Calculated properties

At the r2SCAN level, Cu3Au3Ta2Te8 [R3m] shows a mass density of 7.83 g cm⁻³, an energy relative to competing phases of 8 meV per atom and a cohesive energy per atom of 3.79 eV atom⁻¹.
At the r²SCAN+rVV10 level, NaPrSnSe3 [Imm2] shows a modulus of elasticity in shear of 23 GPa and a modulus of elasticity in tension of 59 GPa.
At the perturbation theory (r²SCAN) level, PbSn2TeSe2 [Pnma] (temperature: 600, bands: hse06, carriers: electrons, doping: 19) shows an electronic contribution to the dielectric constant as entered in AMSET of 17.4.
According to Meep, on r²SCAN with the gap of HSE06, Hf2Zr2Os2PdPtSb4 [C2] has an extinction ratio of the wire grid at 365 nm of 53.4 dB and a WGP transmittance at 365 nm of 58 %.
According to r2SCAN, ordered CdSe0.5S0.5 [Pna21] has a r2SCAN phonon thermal conductivity in the a direction at 300 K from Boltzmann transport theory of 7.12 W/mK, a b-axis lattice thermal conductivity at 300 K from the Boltzmann transport equation with r2SCAN of 6.69 W/mK, a r2SCAN BTE lattice thermal conductivity along c at 300 K of 7.46 W/mK, a phonon mean free path at which the normalized cumulative κL reaches 0.5 (BTE with r2SCAN, T = 300 K) of 250.4 nm, a directionally averaged lattice thermal conductivity κl at 300 K for a monoisotopic composition (Peierls–Boltzmann equation, r2SCAN) of 7.23 W/mK and a four-phonon (4ph) share of scattering among the phonons responsible for heat transport at 300 K from the Peierls–Boltzmann equation in r2SCAN of 33.7 %.
According to r²SCAN+U, with HSE06's ε∞, Sr2RhMoO6 [I4/m] has a highest phonon frequency at Γ with the non-analytical term correction of 807 cm⁻¹ and a largest principal refractive index of 2.56.
At the r2SCAN level, LiTl2CrF6 [P-3m1] shows a cell volume per atom of 14.1 Å³/atom.
According to r2SCAN, a (10-1)-oriented Tl2LuSc5Te10 surface [C2/m] has an E_surf of 0.35 J/m^2.
At the PBEsol level, Mo3Tc4Ge [Im-3m] shows a cell volume per atom of 14.5 Å³/atom.
According to r²SCAN, from the optical spectrum, YAlO [P4/nmm] has an intraband plasma frequency of 6.53 eV.
At the HSE06 level, RhTa13O34 [P-1] shows a calculated minimum direct energy gap of 3.41 eV.
According to r2SCAN, Rh2Ir [Cmcm] has a bulk modulus of 314 GPa.
According to PBEsol with the coupling to phonons, Mo3Tc2Si3 [I4/m] has a Sommerfeld coefficient of 36.38 mJ/(mol K²).
At the r2SCAN level, ZrBeC [P63/mmc] shows a bulk resistivity at room temperature of 7.3 μΩ cm.
At the r2SCAN level, Ba3Y4O9 [R-3c] shows an ε∞ (r2SCAN) of 3.88.
At the r2SCAN level, Ag3In4AsS6 [R3] shows a mass density of 4.95 g cm⁻³, an energy relative to competing phases of 6 meV per atom and a cohesive energy per atom of 3.32 eV atom⁻¹.